Simulation summary

| crystal | space group | method | formation energy [eV/atom] |
|---|---|---|---|
| Bi$_2$SSb$_2$SeTe$_4$ | P2/m | r²SCAN+D3(BJ) | -0.3 |